Within DFT-r2SCAN, AlGa (No. 38) is found to have an electronic density of states near the Fermi level (within about 0.4 eV) of 0.347 states/eV per atom.
In2GaSb3 (C2/m) was studied in DFT-r2SCAN (remark: doubtful: it relaxed to a cell whose proportions differ from the given one's by over 8%), where its electronic density of states near the Fermi level (within about 0.4 eV) equals 0.351 states/eV per atom, its arithmetic mean of the Voigt and Reuss shear moduli equals 20.00 GPa, its modulus of elasticity (Hill average) equals 51.58 GPa, its Poisson's ratio (Voigt–Reuss–Hill average) equals 0.289, its polycrystalline longitudinal sound velocity equals 3.178 km s⁻¹ and its transverse wave speed c_T in a polycrystalline solid equals 1.731 km s⁻¹.
CaAu2Zn2Ga2 (No. 166) was studied in DFT-PBEsol, where its electronic density of states near the Fermi level (within about 0.4 eV) equals 0.361 states/eV per atom.
Within rev-vdW-DF2, a Cu atom occupying a Pd lattice site (10-fold site) in Pd5S2 (No. 2) (1-in-20 replacement) (remark: doubtful: the average over energy may be far from the value at the Fermi level itself, and can even change the other way) is found to have an electronic density of states near the Fermi level (within about 0.4 eV) of 0.600 states/eV per atom.
Within DFT-PBEsol, a P atom occupying an Ir lattice site in rutile-type IrO2 (1-in-8 replacement) is found to have an electronic density of states near the Fermi level (within about 0.4 eV) of 0.384 states/eV per atom.
Within DFT-r2SCAN, a neutral Hf vacancy in HfIr2In (No. 139) (32-atom supercell) is found to have an electronic density of states near the Fermi level (within about 0.4 eV) of 0.326 states/eV per atom.
Within TASK, TiTaMoRh (No. 216) is found to have an electronic density of states near the Fermi level (within about 0.4 eV) of 0.454 states/eV per atom.
A Co atom occupying a Ni lattice site (site 2 of 2) in Ni6ZnSn (No. 187) (1-in-18 replacement) was studied in DFT-PBEsol, where its electronic density of states near the Fermi level (within about 0.4 eV) equals 1.094 states/eV per atom, its spin polarization near the Fermi level equals -25.55 % and its largest local spin magnetic moment μ_spin equals 1.364 μ_B.